DFT results

Task: estimate the DFT-PBEsol result for Hg6SSe2Te3 [Pm, no. 6].
Answer: E_f -0.16 eV atom⁻¹

Task: estimate the DFT-r2SCAN result for LaIn2 [Fd-3m, no. 227].
Answer: E_f -0.63 eV atom⁻¹

Q: What does r2SCAN+rVV10 give for LaSc2Ga2 [I4/mmm, no. 139]?
A: The E_f is -0.59 eV atom⁻¹.

Q: What does WC give for TaVN2 [P321, no. 150] (remark: doubtful: it includes the strain energy of another functional's geometry)?
A: The E_f is -1.21 eV atom⁻¹.